Simulation summary

Br loss from adsorbed Mo(NH2)Br4 to give Mo(NH2)Br3* and Br* on β-Mo2N(001) with Mo/N termination | rev-vdW-DF2 (remark: this method puts whole depositions too far uphill) | reaction energy for separately adsorbed reactants and products -0.92 eV
Ge-Si scission by HO2⁻(aq) (no O-O scission in the anion, SiGe modeled as the cluster Ge(SiH3)(OH)2-SiH3), 3 further explicit waters, etchant at 1 mol/L, associative path | PBE0-D3(BJ)/SMD//B3LYP-D4 (remark: this method missed its lab check; the change with temperature is unreliable; ωB97M-V's barriers for Ge and SiGe are far above those from measured etch rates) | log10 of the Eyring rate constant per bond (s⁻¹) at 80 °C and 1 M etchant -2.0